1. silanol-terminated SiO2(101) in the α-cristobalite structure, α_OH = 4.9 OH/nm² (single silanols only), reaction O-TaCl4* + GeH4 → O-TaHCl3* + GeH3Cl (ligand swap with a co-reactant; following O-H* + TaCl5 → O-TaCl4* + HCl; the grafted Ta is bonded to one O and one OH of the surface), 1.63 nm² cell: RPBE//r2SCAN+rVV10 (remark: not checked against measurements) surface reaction barrier from the adsorbed reactant, E_act 1.06 eV, transition state energy with respect to the isolated reactants 1.13 eV, reverse activation barrier measured from the adsorbed final state 0.45 eV, E_a,overall incl. desorption (largest energy increase from any state to a later one) 1.13 eV
2. Si(100)-(2×1), with one F on each dimer atom, etch step (*Ge)2SiF2 + HF(g) → (*Ge)SiF3 + *GeH (HF breaking the Si-Ge back bond; once the site has reacted with 1 F2; Ge in place of two of the site's Si neighbours), 1.18 nm² cell: HSE06-D3(BJ)//r2SCAN+rVV10 (remark: r2SCAN+rVV10 missed its lab check on barriers) forward activation barrier starting from the adsorbed reactant 1.45 eV, TS energy relative to separated reactants 1.20 eV, activation barrier in the reverse direction 2.11 eV, maximum energy climb along the reaction path, from any state to a later one 1.45 eV